DFT results

| Compound | Space group | System | Method | Remark | Result |
|---|---|---|---|---|---|
| hexagonal TiB₂ (titanium diboride) | P6/mmm | bound F–vacancy pair, with the vacancy on the Ti site,, fluorine with 1 B in its first coordination shell | r²SCAN | rough, from a coarse k-mesh | relaxation volume ΔV_rel 3.6 Å^3 |
| wurtzite gallium(III) nitride | - | manganese–zinc complex (MnGa–ZnGa), most stable configuration of each charge state | r²SCAN | not checked against measurements | V_rel (q = +1, E_F = VBM) 0.2 Å^3; relaxation volume in charge state +1 with the Fermi level at the conduction band minimum 5.9 Å^3; strain derivative of the defect formation energy, dE_f/dε, for biaxial tension in the (001) plane, q = +1, E_F at the VBM -35 meV/%; strain derivative of the defect formation energy under uniaxial tension along [100], charge state +1, Fermi level at the VBM -12 meV/% |
| hexagonal TaN (tantalum mononitride) | P6̄2m | bound I–vacancy pair, with the vacancy on the N site,, I coordinated by 5 Ta and 6 N | r²SCAN | rough, from a coarse k-mesh | relaxation volume ΔV_rel 22.9 Å^3 |
| alpha-quartz germanium oxide | P3₁21 | nitrogen–yttrium complex (NO–YGe), most stable configuration of each charge state | DD-r2SCAN | the pair may not be bound; not checked against measurements | V_rel (q = -1, E_F = VBM) 24.5 Å^3; relaxation volume in charge state -1 with the Fermi level at the conduction band minimum 16.9 Å^3 |
| HfO2 | Pca21 | La on Hf's site next to La on Hf's site, in its lowest form at each charge | DD-r2SCAN | not checked against measurements | relaxation volume ΔV_rel of the 0 charge state 26.6 Å^3; strain derivative of the formation energy in charge state 0 under tensile biaxial strain in the (001) plane -517 meV/%; dE_f/dε (uniaxial stress ∥ [100], tensile ε > 0, q = 0) -145 meV/% |
| theta-aluminium oxide | - | fluorine–magnesium complex (FO–MgAl), most stable configuration of each charge state | HSE06 | not checked against measurements | V_rel (q = -2, E_F = VBM) 10.2 Å^3; relaxation volume in charge state -2 with the Fermi level at the conduction band minimum -4.3 Å^3; strain derivative of the defect formation energy, dE_f/dε, for biaxial tension in the (001) plane, q = -2, E_F at the VBM -128 meV/%; strain derivative of the defect formation energy under uniaxial tension along [100], charge state -2, Fermi level at the VBM -23 meV/% |
| orthorhombic PtSi (platinum silicide) | Pnma | off-center O on the Si site | PBEsol | the crystal distorts easily, so it may depend on the cell; may depend on the cell's size; only metastable, as the same atoms are lower as a pair | Ω_rel (supercell size: 192 sites) -0.1 Å^3; shortest defect–Si distance 1.72 Å; off-centre displacement of the O defect atom from its site 1.10 Å; Bader charge of the O defect atom -1.55 e |
| hexagonal Ti₃SiC₂ (titanium silicocarbide) | P6₃/mmc | interstitial oxygen (Oᵢ) diffusion, at rest O takes a site of C and pushes that atom out, at the highest saddle for diffusion within the (001) plane, O next to 1 Si and 1 Ti, host Si displaced off the lattice sites | r²SCAN | rough, from a coarse k-mesh | relaxation volume ΔV_rel 7.4 Å^3 |
| orthorhombic IrSi (iridium monosilicide) | Pnma | bound Br–vacancy pair, with the vacancy on the Ir site,, Br coordinated by 6 Si and 1 Ir | r²SCAN | rough, from a coarse k-mesh | relaxation volume ΔV_rel 12.8 Å^3 |
| beta-gallia | C2/m | chlorine–zinc complex (ClO–ZnGa), most stable configuration of each charge state | r²SCAN | not checked against measurements | V_rel (q = +2, E_F = VBM) 11.8 Å^3; relaxation volume in charge state +2 with the Fermi level at the conduction band minimum 26.2 Å^3; strain derivative of the defect formation energy, dE_f/dε, for biaxial tension in the (001) plane, q = +2, E_F at the VBM -121 meV/%; strain derivative of the defect formation energy under uniaxial tension along [100], charge state +2, Fermi level at the VBM 34 meV/% |
| low quartz (silicon dioxide) | - | nitrogen–lithium complex (N_O–Liᵢ), most stable configuration of each charge state | HSE06 | not checked against measurements | V_rel (q = +1, E_F = VBM) 7.8 Å^3; relaxation volume in charge state +1 with the Fermi level at the conduction band minimum 24.7 Å^3 |
| monoclinic ZrO2 | P21/c | interstitial Fe, in the lowest form on its migration path | HSE06 | a rival form or path lies close; not checked against measurements | V_rel (q = +3, E_F = VBM) 8.3 Å^3; relaxation volume in charge state +3 with the Fermi level at the conduction band minimum 6.6 Å^3 |
| 3C-GaP | - | Tc on Ga's site, in its lowest form at each charge | HSE06 | not checked against measurements | relaxation volume ΔV_rel of the 0 charge state -2.7 Å^3; strain derivative of the formation energy in charge state 0 under tensile biaxial strain in the (001) plane 17 meV/%; dE_f/dε (uniaxial stress ∥ [110], tensile ε > 0, q = 0) 8 meV/% |
| bixbyite indium sesquioxide | - | aluminum–tungsten complex (AlIn–WIn), most stable configuration of each charge state | DD-r2SCAN | not checked against measurements | V_rel (q = +3, E_F = VBM) -10.0 Å^3; relaxation volume in charge state +3 with the Fermi level at the conduction band minimum 7.1 Å^3; minimum dE_f/dε over defect orientations for biaxial tensile strain in the (001) plane, q = +3, E_F at the VBM 98 meV/%; maximum dE_f/dε over defect orientations for biaxial tensile strain in the (001) plane, q = +3, E_F at the VBM 124 meV/%; strain derivative of the defect formation energy for uniaxial stress along [110] (tensile strain positive), charge state +3, E_F at the VBM, minimum over defect orientations 29 meV/%; formation energy change per unit tensile strain under [110] uniaxial stress, highest value over orientations, q = +3, E_F at the valence band maximum 47 meV/% |
| diamond cubic silicon | Fd3̄m | aluminum–gold complex (AlSi–AuSi), most stable configuration of each charge state | r²SCAN | - | V_rel (q = -1, E_F = VBM) 6.8 Å^3; relaxation volume in charge state -1 with the Fermi level at the conduction band minimum 9.6 Å^3; minimum dE_f/dε over defect orientations for biaxial tensile strain in the (001) plane, q = -1, E_F at the VBM -95 meV/%; maximum dE_f/dε over defect orientations for biaxial tensile strain in the (001) plane, q = -1, E_F at the VBM -31 meV/%; strain derivative of the defect formation energy for uniaxial stress along [110] (tensile strain positive), charge state -1, E_F at the VBM, minimum over defect orientations -121 meV/%; formation energy change per unit tensile strain under [110] uniaxial stress, highest value over orientations, q = -1, E_F at the valence band maximum 33 meV/% |
| HfZrO₄ (HZO) | Pc | aluminum–lanthanum complex (AlHf–LaHf), alloy with ordered site occupancies, energetically preferred defect structure taken separately for each charge | HSE06 | not checked against measurements | V_rel (q = -2, E_F = VBM) 10.0 Å^3; relaxation volume in charge state -2 with the Fermi level at the conduction band minimum 6.5 Å^3; strain derivative of the defect formation energy, dE_f/dε, for biaxial tension in the (001) plane, q = -2, E_F at the VBM -159 meV/%; strain derivative of the defect formation energy under uniaxial tension along [100], charge state -2, Fermi level at the VBM -5 meV/% |
| 4H-silicon carbide | P6₃mc | silicon–silicon complex (SiC–SiC), most stable configuration of each charge state | r²SCAN | not checked against measurements | V_rel (q = +2, E_F = VBM) 27.4 Å^3; relaxation volume in charge state +2 with the Fermi level at the conduction band minimum 28.1 Å^3; strain derivative of the defect formation energy, dE_f/dε, for biaxial tension in the (001) plane, q = +2, E_F at the VBM -619 meV/%; strain derivative of the defect formation energy for uniaxial stress along [100] (tensile strain positive), charge state +2, E_F at the VBM, minimum over defect orientations -353 meV/%; formation energy change per unit tensile strain under [100] uniaxial stress, highest value over orientations, q = +2, E_F at the valence band maximum -37 meV/% |
| fluorite calcium fluoride | - | interstitial germanium (Geᵢ), in the lowest-lying minimum on its diffusion path | HSE06 | not checked against measurements | relaxation volume ΔV_rel of the 0 charge state 35.9 Å^3 |
| alpha-beryllia | - | lithium–vacancy complex (LiBe–VBe), most stable configuration of each charge state | r²SCAN | not checked against measurements | V_rel (q = -1, E_F = VBM) 7.2 Å^3; relaxation volume in charge state -1 with the Fermi level at the conduction band minimum -0.7 Å^3; strain derivative of the defect formation energy, dE_f/dε, for biaxial tension in the (001) plane, q = -1, E_F at the VBM -264 meV/%; strain derivative of the defect formation energy for uniaxial stress along [100] (tensile strain positive), charge state -1, E_F at the VBM, minimum over defect orientations -129 meV/%; formation energy change per unit tensile strain under [100] uniaxial stress, highest value over orientations, q = -1, E_F at the valence band maximum -85 meV/% |
| zinc-blende ZnSe | - | gold on the zinc site (AuZn), most stable configuration of each charge state | HSE06 | not checked against measurements | relaxation volume ΔV_rel of the 0 charge state 5.3 Å^3; minimum dE_f/dε over defect orientations for biaxial tensile strain in the (001) plane, charge state 0 -75 meV/%; biaxial strain coefficient of the defect formation energy ((001) plane, tensile positive), highest value over all orientations, charge state 0 11 meV/%; strain derivative of the defect formation energy for uniaxial stress along [110] (tensile strain positive), charge state 0, minimum over defect orientations -38 meV/%; highest slope of formation energy vs. tensile strain among defect orientations, uniaxial stress along [110], charge 0 6 meV/% |
| tetragonal IrO₂ (iridium dioxide) | P4₂/mnm | bound S–vacancy pair, with the vacancy on the O site,, S coordinated by 3 Ir and 1 O | r²SCAN | rough, from a coarse k-mesh | relaxation volume ΔV_rel 9.4 Å^3 |
| cubic Sc2O3 | Ia-3 | N on O's site next to a vacancy of O, in its lowest form at each charge | HSE06 | not checked against measurements | relaxation volume ΔV_rel of the 0 charge state 2.7 Å^3 |
| rhombohedral LaAlO3 | R-3c | interstitial Ge, in the lowest form on its migration path | PBEsol | rough, as the host's stress is far from linear; depends on the cell's size; a rival form or path lies close; not checked against measurements | relaxation volume ΔV_rel of the 0 charge state 26.1 Å^3 |
| hafnon (hafnium orthosilicate) | - | interstitial germanium (Geᵢ), in the lowest-lying minimum on its diffusion path | HSE06 | depends on the cell's size; a rival form or path lies close; not checked against measurements | V_rel (q = +4, E_F = VBM) 16.4 Å^3; relaxation volume in charge state +4 with the Fermi level at the conduction band minimum 32.1 Å^3 |
| cubic Ni₃Al (trinickel aluminide) | Pm3̄m | interstitial helium (Heᵢ) diffusion, highest-energy TS for 3D migration, He coordination: 1 Ni + 1 Al | r²SCAN | run without spin, though r2SCAN would give the crystal moments; rough, from a coarse k-mesh | relaxation volume ΔV_rel 8.9 Å^3 |
| CuAu-I ordered InGaAs2 | P-4m2 | vanadium (V, which isn't a vacancy) on Ga's site, an ordered alloy, in its lowest form at each charge | r²SCAN | not checked against measurements | relaxation volume ΔV_rel of the 0 charge state 0.9 Å^3; strain derivative of the formation energy in charge state 0 under tensile biaxial strain in the (001) plane -18 meV/%; formation-energy slope versus tensile strain under uniaxial stress along [100] of the tetragonal cell, q = 0 -9 meV/% |
| cubic diamond (carbon) | - | substitutional molybdenum dopant (MoC), most stable configuration of each charge state | HSE06 | - | V_rel (q = -1, E_F = VBM) 14.2 Å^3; relaxation volume in charge state -1 with the Fermi level at the conduction band minimum 13.4 Å^3; minimum dE_f/dε over defect orientations for biaxial tensile strain in the (001) plane, q = -1, E_F at the VBM -765 meV/%; maximum dE_f/dε over defect orientations for biaxial tensile strain in the (001) plane, q = -1, E_F at the VBM -677 meV/%; strain derivative of the defect formation energy for uniaxial stress along [110] (tensile strain positive), charge state -1, E_F at the VBM, minimum over defect orientations -379 meV/%; formation energy change per unit tensile strain under [110] uniaxial stress, highest value over orientations, q = -1, E_F at the valence band maximum -335 meV/% |
| beta-silicon nitride | P6₃/m | silicon–titanium complex (SiN–TiSi), most stable configuration of each charge state | r²SCAN | not checked against measurements | relaxation volume ΔV_rel of the 0 charge state 5.4 Å^3 |
| zinc-blende cadmium telluride | F4̄3m | vacancy–hydrogen complex (V_Te–Hᵢ), most stable configuration of each charge state | r²SCAN | not checked against measurements | V_rel (q = +1, E_F = VBM) -1.3 Å^3; relaxation volume in charge state +1 with the Fermi level at the conduction band minimum 11.4 Å^3; minimum dE_f/dε over defect orientations for biaxial tensile strain in the (001) plane, q = +1, E_F at the VBM -17 meV/%; maximum dE_f/dε over defect orientations for biaxial tensile strain in the (001) plane, q = +1, E_F at the VBM 41 meV/%; strain derivative of the defect formation energy for uniaxial stress along [110] (tensile strain positive), charge state +1, E_F at the VBM, minimum over defect orientations -10 meV/%; formation energy change per unit tensile strain under [110] uniaxial stress, highest value over orientations, q = +1, E_F at the valence band maximum 52 meV/% |
| zinc-blende ZnS | F4̄3m | gold on the zinc site (AuZn), most stable configuration of each charge state | DD-r2SCAN | the spin is unsure; not checked against measurements | V_rel (q = +1, E_F = VBM) 7.5 Å^3; relaxation volume in charge state +1 with the Fermi level at the conduction band minimum 17.4 Å^3; minimum dE_f/dε over defect orientations for biaxial tensile strain in the (001) plane, q = +1, E_F at the VBM -66 meV/%; maximum dE_f/dε over defect orientations for biaxial tensile strain in the (001) plane, q = +1, E_F at the VBM -12 meV/%; strain derivative of the defect formation energy for uniaxial stress along [110] (tensile strain positive), charge state +1, E_F at the VBM, minimum over defect orientations -64 meV/%; formation energy change per unit tensile strain under [110] uniaxial stress, highest value over orientations, q = +1, E_F at the valence band maximum -3 meV/% |
| zinc-blende indium(III) phosphide | F4̄3m | palladium on the indium site (PdIn), most stable configuration of each charge state | HSE06 | the spin is unsure | relaxation volume ΔV_rel of the 0 charge state -12.0 Å^3; strain derivative of the formation energy in charge state 0 under tensile biaxial strain in the (001) plane 48 meV/%; dE_f/dε (uniaxial stress ∥ [110], tensile ε > 0, q = 0) 24 meV/% |
| cubic MgO (magnesia) | Fm3̄m | boron–lithium complex (BMg–LiMg), most stable configuration of each charge state | HSE06 | not checked against measurements | V_rel (q = -1, E_F = VBM) 1.3 Å^3; relaxation volume in charge state -1 with the Fermi level at the conduction band minimum -9.0 Å^3 |